## CuCdPt2 (P4mm, no. 99)
DFT-r2SCAN results
mass per unit volume: 15.41 g cm⁻³
average nearest-neighbour interatomic distance: 2.702 Å
cell parameter a: 2.836 Å
lattice constant c: 7.583 Å
average of the 12 shortest interatomic distances from the Cd site: 2.818 Å

## Cd2Ca3P4 (C2/m, no. 12)
DFT-r2SCAN results
mass per unit volume: 3.874 g cm⁻³
average nearest-neighbour interatomic distance: 2.628 Å
cell parameter a: 15.36 Å
unit cell dimension b: 4.234 Å
lattice constant c: 6.713 Å
∠(a, c) of the conventional cell: 112.9 °